First-principles data

1. wurtzite CoO(0001) with 5.7 bridging OH per nm² (a model of cobalt's native oxide), carrying the product of MoOF4 → MoOF3* + F*, reaction MoOF3* + H2 → MoHOF2* + HF, 1.40 nm² of surface per supercell: optB88-vdW//r2SCAN+rVV10 (remark: not checked against measurements; the precursor's own reaction is doubtful; this method nearly closes the oxide's gap) overall reaction energy, separated reactants to separated products 1.57 eV, net reaction energy with reactants and products at infinite separation and the surface annealed 1.22 eV
2. Pt(111) (clean surface), MoO2Cl2 adsorbed on a full inhibitor layer of acetic acid (bound by AcOH → C2H3O2* + ½ H2; 7.2 per nm²), 1.67 nm² of surface per supercell: optB88-vdW//r2SCAN+rVV10 (remark: not checked against measurements) non-dissociative adsorption energy (negative if bound) -0.64 eV
3. unpassivated, adsorbate-free p(2x2) Ge(100) with asymmetric surface dimers, reaction PH2(tBu) → PH(tBu)* + H* (PH2(tBu) = (tert-butyl)phosphine), 1.28 nm² of surface per supercell: r2SCAN+rVV10 (remark: not checked against measurements) reaction energy with the products still adsorbed, referenced to the separated reactants -1.77 eV
4. H/Si(100)-(2×1) at one H per dimer atom, reaction Si-H* + Mo(NtBu)2(NMe2)2 → Si-NMe2* + MoH(NtBu)2(NMe2) (Mo(NtBu)2(NMe2)2 = bis(tert-butylimido)bis(dimethylamido)molybdenum), in-plane cell area 2.36 nm², pressure of the gas 10 Pa: transition-state theory on HSE06-D3(BJ)//r2SCAN+rVV10 (remark: r2SCAN+rVV10 missed its lab check on sticking probabilities; a lower path may exist; with estimated vibrations) lg(k/s⁻¹) for the reaction starting from the adsorbed state, 250 °C 4.7
5. Cu(111) (clean surface), reaction RuO4 → RuO3* + O* at a full inhibitor layer of butanethiol (bound by BuSH → C4H9S* + ½ H2; 6.1 per nm²), in-plane cell area 1.48 nm², pressure of the gas 10 Pa: transition-state theory on r2SCAN+rVV10 (remark: not checked against measurements; from a constrained structure, not a true saddle; the adsorbed precursor is ionized, so this holds only at about one per cell; the inhibitors move aside, over an unknown barrier; the top may be a constrained point on the way into the layer; the top of the way in, as none of the reaction's own was located; with estimated vibrations) log10 of the attempt frequency for reaction from the adsorbed state in s⁻¹ at 250 °C 11.9, lg(k/s⁻¹) for the reaction starting from the adsorbed state, 250 °C 1.2
6. clean TiN(100), reaction [C6H6N]* + Ru(PhEt)(Et-chd) → [C6H6N]Ru(PhEt)* + Et-chd (Ru(PhEt)(Et-chd) = (1-ethyl-1,4-cyclohexadiene)(ethylbenzene)ruthenium) at a full inhibitor layer of aniline (bound by aniline → C6H6N* + ½ H2; 4.5 per nm²), less one molecule per cell,, in-plane cell area 1.78 nm², pressure of the gas 10 Pa: transition-state theory on optB88-vdW//r2SCAN+rVV10 (remark: not checked against measurements; with estimated vibrations) lg(k_des/s⁻¹) for gaseous product desorption, T = 250 °C 10.9
7. amorphous SiO2 with 4.1 OH per nm², dicarbonyl(methylcyclopentadienyl)(nitrosyl)molybdenum adsorbed on a full inhibitor layer of bis(dimethylamino)dimethylsilane (bound by SiMe2(NMe2)2 + H* → SiC4H12N* + C2H7N; 2.1 per nm²), less one molecule per cell,, 1.45 nm² cell: r2SCAN+rVV10 (remark: not checked against measurements; one patch of a glass that a learned potential made; the reference layer relaxed to a lower form; the slab has a lower form) non-dissociative adsorption energy (negative if bound) -0.77 eV
8. amorphous Al2O3 (7.2 OH/nm²) after O-H* + RuCp2 → O-Ru(C5H5)* + CpH, reaction Ru(C5H5)* + H2 → RuH* + CpH, 1.11 nm² of surface per supercell: r2SCAN+rVV10 (remark: one patch of a glass that a learned potential made; the slab has a lower form) Bader net atomic charge of the reacting Ru at the saddle point 0.82 e
9. Si-H/NH-terminated β-Si3N4(0001) (6.0 and 6.0 nm⁻², respectively), tricarbonyl(2,3-dimethylbutadiene)ruthenium adsorbed, 1.50 nm² of surface per supercell: transition-state theory on r2SCAN+rVV10 (remark: not checked against measurements) log10 of the rate constant for non-dissociative desorption in s⁻¹ at 150 °C 11.9
10. bare W(110), reaction [C4H9S]* + Si(OH)(OtBu)3 → OH* + [C4H9S]Si(OtBu)3 (Si(OH)(OtBu)3 = tris(tert-butoxy)(hydroxy)silane) at a full inhibitor layer of butanethiol (bound by BuSH → C4H9S* + ½ H2; 6.1 per nm²), less one molecule per cell,, 1.48 nm² cell: rev-vdW-DF2//r2SCAN+rVV10 (remark: not checked against measurements; a surface atom is drawn up, over an unknown barrier; an inhibitor lifts off the surface, over an unknown barrier; from a constrained structure, not a true saddle; the reference layer relaxed to a lower form) transition-state energy relative to the separated reactants 8.66 eV, ΔE‡ (from the adsorbed state) 9.32 eV
11. Co(0001) (clean surface), reaction MoCl5 → MoCl5* (between the inhibitors) at a full inhibitor layer of ethanol (bound by EtOH → C2H5O* + ½ H2; 5.4 per nm²), 1.47 nm² of surface per supercell: optB88-vdW//r2SCAN+rVV10 (remark: not checked against measurements; the inhibitors move aside, over an unknown barrier) reaction energy with the products still adsorbed, referenced to the separated reactants -1.31 eV
12. Ru(0001) + (2×2)-O_hcp at θ = 1/4, MoO2Cl2 adsorbed on a full inhibitor layer of (dimethylamino)trimethylsilane (bound by SiMe3(NMe2) → SiC3H9* + C2H6N*; 1.1 per nm²), less one molecule per cell,, 1.76 nm² of surface per supercell: transition-state theory on r2SCAN+rVV10 (remark: not checked against measurements; with estimated vibrations) Ea(molecular desorption, 400 °C) in the Arrhenius rate law 2.43 eV, log10(A_des / s⁻¹) for molecular desorption at 400 °C 17.2, log10 of the rate constant for non-dissociative desorption in s⁻¹ at 250 °C -6.3, log10 of the rate constant for non-dissociative desorption in s⁻¹ at 400 °C -1.0, log10 of the rate constant for non-dissociative desorption in s⁻¹ at 550 °C 2.3
13. hydroxylated (0001) surface of hexagonal La2O3 with 10.0 OH groups per nm², reaction O-H* + Ru(tmm)(CO)3 → O-Ru(CO)3(tmm·H)* (Ru(tmm)(CO)3 = tricarbonyl(trimethylenemethane)ruthenium), in-plane cell area 1.20 nm², pressure of the gas 10 Pa: transition-state theory on optB88-vdW//r2SCAN+rVV10 (remark: r2SCAN+rVV10 missed its lab check on sticking probabilities; includes a rearrangement of the surface; the product can fall back, so it assumes a further step that takes 1 s; the saddle may be that of another motion; the slab has a lower form; the surface has many forms, and lower ones may exist; with estimated vibrations) log₁₀ of the net reaction rate per surface site (s⁻¹) at 150 °C, side reactions ignored -10.3, log₁₀ of the net reaction rate per surface site (s⁻¹) at 250 °C, side reactions ignored -11.2, log₁₀ of the net reaction rate per surface site (s⁻¹) at 350 °C, side reactions ignored -11.9, log₁₀ of the net reaction rate per surface site (s⁻¹) at 450 °C, side reactions ignored -12.3
14. amorphous HfO2 with 6.7 OH/nm², reaction [C3H4F3S]* + Hf(NMe2)4 → NMe2* + [C3H4F3S]Hf(NMe2)3 (Hf(NMe2)4 = tetrakis(dimethylamido)hafnium) at a full inhibitor layer of CF3C2H4SH (bound by CF3C2H4SH + OH* → C3H4SF3* + H2O; 3.3 per nm²), in-plane cell area 1.19 nm², pressure of the gas 10 Pa: transition-state theory on HSE06-D3(BJ)//r2SCAN+rVV10 (remark: not checked against measurements; from a constrained structure, not a true saddle; one patch of a glass that a learned potential made; with estimated vibrations) log₁₀ of the net reaction rate per surface site (s⁻¹) at 150 °C, side reactions ignored -22.8, log₁₀ of the net reaction rate per surface site (s⁻¹) at 250 °C, side reactions ignored -20.0, log₁₀ of the net reaction rate per surface site (s⁻¹) at 350 °C, side reactions ignored -18.0
15. (0001) facet of wurtzite-type ZnO bearing 5.6 bridging hydroxyl (OH) groups per square nanometer, reaction Mo(CO)6 → MoC6O6* (in which the surface's O-H bond parts), in-plane cell area 1.08 nm², pressure of the gas 10 Pa: transition-state theory on rev-vdW-DF2//r2SCAN+rVV10 (remark: this method missed its lab check on sticking probabilities; the polar slab has an unscreened field) Arrhenius activation energy of the reaction from the adsorbed state at 250 °C 0.23 eV, lg(k/s⁻¹) for the reaction starting from the adsorbed state, 250 °C 9.8, log10 kr (reverse reaction, kr in s⁻¹) at 250 °C 3.9, log10 of the gross forward rate per site in s⁻¹ at 250 °C, not corrected for the reverse reaction -0.9
16. non-crystalline TiO2 with 4.1 OH groups per square nanometre and Mo(NMe2)3 grafted onto O by amine elimination between Mo(NMe2)4 and a surface O-H group, reaction Mo(NMe2)3* + H2 → MoH(NMe2)2* + HNMe2, 1.46 nm² of surface per supercell: rev-vdW-DF2//r2SCAN+rVV10 (remark: not checked against measurements; one patch of a glass that a learned potential made; the precursor's own reaction is doubtful) reaction energy with the products still adsorbed, referenced to the separated reactants 0.02 eV, net reaction energy with reactants and products at infinite separation and the surface annealed 0.99 eV
17. amorphous WO3 with 4.1 OH per nm² (a model of tungsten's native oxide), carrying the product of O-H* + Ru(tmm)(CO)3 → O-Ru(CO)3(tmm·H)*, reaction Ru(CO)3(tmm·H)* + H2 → RuH(CO)3* + tmm·H2, 1.46 nm² cell: rev-vdW-DF2//r2SCAN+rVV10 (remark: not checked against measurements; a higher saddle may lie on the way; an approximate top, which may be no true saddle; one patch of a glass that a learned potential made) ΔE‡ (from the adsorbed state) 1.27 eV, transition-state energy relative to the separated reactants 1.20 eV
18. Si(110) with one H on each top Si atom versus amorphous SiO2 with 4.1 OH per nm², initial uptake of MoOCl4 with no inhibitor, precursor partial pressure 10 Pa: transition-state theory on r2SCAN+rVV10 (no better than guessing on published processes) (remark: this method missed its lab check on sticking probabilities; first steps on ideal surfaces, not a film's selectivity; one patch of a glass that a learned potential made; the slab has a lower form; this approach missed its lab check on selectivity; uptake on H-terminated Si(110) may be too low) log10 of the uptake rate on H-terminated Si(110) over that on SiO2 at 400 °C -6.0, log10 of the uptake rate on H-terminated Si(110) over that on SiO2 at 550 °C -4.3
19. bare cubic-phase TaN(100) with a distortion, reaction HfCl4 → HfCl3* + Cl* at a full inhibitor layer of bis(dimethylamino)dimethylsilane (bound by SiMe2(NMe2)2 → SiC4H12N* + C2H6N*; 1.3 per nm²), 1.54 nm² of surface per supercell: r2SCAN+rVV10 (remark: the ideal slab's distortion is peculiar to this cell) Bader net atomic charge of the reacting Ta at the saddle point 1.78 e, Bader net atomic charge of the reacting N at the saddle point -1.78 e, Bader net atomic charge of the reacting Hf at the saddle point 2.30 e, Bader net atomic charge of the reacting Cl at the saddle point -0.70 e
20. disordered RuO2 layer on Ru(0001), with 3.8 OH per nm² (a model of ruthenium's native oxide), reaction C4H9S* + H2 → BuSH + H* at a full inhibitor layer of butanethiol (bound by BuSH + OH* → C4H9S* + H2O; 3.8 per nm²), 1.57 nm² cell: r2SCAN+rVV10 (remark: this method missed its lab check on layers' densities and losses; a structure isn't fully relaxed; its electronic state is in doubt; one patch of a glass that a learned potential made; other bonds change too) reaction energy with the products still adsorbed, referenced to the separated reactants -0.42 eV, gaseous product desorption energy 2.00 eV
21. bare TiSi2(001) in the C54 phase, reaction Hf(MeCp)2Me2 → C14H19Hf* + H* (by C-H scission; Hf(MeCp)2Me2 = dimethylbis(methylcyclopentadienyl)hafnium), 1.57 nm² of surface per supercell: r2SCAN+rVV10 (remark: the slab has a lower form) Bader net atomic charge of the reacting Ti at the saddle point 1.39 e, Bader net atomic charge of the reacting Si at the saddle point -0.33 e, Bader net atomic charge of the reacting C at the saddle point -0.43 e, Bader net atomic charge of the reacting H at the saddle point -0.26 e
22. amorphous MoO3 with 4.1 OH/nm² (model of the native oxide on Mo), reaction Mo(C6H6)2 → Mo(C6H6)* + C6H6, 1.46 nm² of surface per supercell: optB88-vdW//r2SCAN+rVV10 (remark: r2SCAN+rVV10 missed its lab check on barriers; a higher saddle may lie on the way; a lower path may exist; a structure isn't fully relaxed; from a constrained structure, not a true saddle; its electronic state is in doubt; one patch of a glass that a learned potential made; other bonds change too; the path was followed in a higher electronic state) transition-state energy relative to the separated reactants -1.41 eV